DFT results

r²SCAN+U gives Y3Al3Mo2O12 in Ia-3d a shear modulus of 78 GPa and a Young's modulus (Y) of 203 GPa. r2SCAN gives LuPaO4 in Pmmn a density ρ of 10.31 g/cc, a signed distance to the hull of all other phases (positive above) of 19 meV/atom and a cohesive energy Ec of 7.64 eV per atom. r2SCAN gives RbNaY2O4 in P63/mmc an E_form of -3.0 eV per atom. r²SCAN+rVV10 predicts that TaNCl in R-3m has an E_exfol of 17.2 meV/Å². HSE06 predicts that ordered Sc0.125Al0.875N in Cm has a smallest HSE06 direct gap between the first and second conduction bands near the band edge (up to 5 eV) of 0.51 eV. r²SCAN+rVV10 gives ZnInGaS4 in I-4 an E_form of -0.8 eV per atom. the study of adsorption in BEEF-vdW (on RPBE's structures) predicts that the (001) surface of NbSiAs in P4/nmm (slab: large) has a standard deviation of the hydrogen adsorption energy over the BEEF-vdW ensemble of 0.08 eV, a standard deviation σ_BEEF of the binding energy of adsorbed OH of 0.14 eV and a Bayesian error estimate (BEEF-vdW) for the difference in hydrogen and OH adsorption energies of 0.07 eV. r2SCAN gives Ti2Sb2O in I4/mmm a density ρ of 5.56 g/cc, a signed distance to the hull of all other phases (positive above) of 172 meV/atom, a cohesive energy Ec of 4.66 eV per atom and an electronic density of states at the Fermi level N(EF) of 0.65 per eV per atom.